Within r2SCAN, cesium cadmium iridium chloride (CsCdIrCl₆) (P312) is found to have a B0 of 19 GPa.
Ru₄Co₂PdNi intermetallic (Amm2) (on the lattice of Fe4Co2PdNi) was studied in r2SCAN (remark: doubtful: it relaxed to a cell whose proportions differ from the given one's by over 8%), where its N(E) within ~0.2 eV of EF equals 1.009 states/eV per atom, its spin polarization around the Fermi energy equals 5.34 % and its largest local spin magnetic moment μ_spin equals 1.720 Bohr magnetons.
lanthanum aluminum sulfide (LaAlS₃) (R-3c) (+3% uniaxial strain along [1-100]) was studied in HSE06 (remark: doubtful: the cells may differ in a second way, such as a distortion that only some of them made, so their differences needn't come from the stated change), where its theoretical minimum direct band gap equals 2.205 eV.
Within BEEF-vdW, TlVF8 (Amm2) (+2% uniaxial strain along [001], other dimensions held) (remark: doubtful) is found to have an orientationally averaged effective hole mass (harmonic average) of 0.989 m₀.
Within r2SCAN, ZrNH (P4/nmm) is found to have a D_calc of 5.037 g/cm^3 and a mean nearest-neighbor separation of 2.212 Å.
YbFCl (P4/nmm) was studied in r2SCAN (remark: doubtful: two programs disagree under PBEsol), where its me* equals 0.49 m₀.
Within HSE06, CSe2 (Pa-3) (at 4 GPa) is found to have a theoretical VBM–CBM gap of 2.52 eV.
Within AM05, AgW3 (Fm-3m) (on the lattice of FeW3) is found to have a theoretical VBM–CBM gap of 0.00 eV.
Within PBEsol, Sc₂Cu₉Ga intermetallic (P4/mmm) (remark: without LO-TO splitting) is found to have a highest-frequency Γ mode without LO–TO splitting of 260 1/cm.
CdHfSiO₅ (C2/c) was studied in HSE06, where its theoretical VBM–CBM gap equals 4.54 eV.
Within r2SCAN, HfV2C2 (Immm) is found to have a D_calc of 8.400 g/cm^3, a mean nearest-neighbor separation of 2.062 Å, an a-axis length of 3.092 Å, a length of lattice vector b of 3.992 Å, a unit-cell parameter c of 9.748 Å and a Hf-site bond length averaged over the 4 nearest neighbours of 2.261 Å.
Ta₅Pd₂ intermetallic (I4/mmm) (+3.6% uniaxial strain along [100], other dimensions held) was studied in PET-MAD-S 1.6 (machine-learned potential), where its E_strained − E_unstrained equals 12.02 meV/atom and its tension-positive uniaxial stress equals 6.075 GPa.